Au2CuAlTe4 (space group P1) | DFT-r2SCAN | ΔH_f -0.20 eV per atom
Mn₄Co₃Ni (space group #139) | rVV10 | ΔH_f -0.01 eV per atom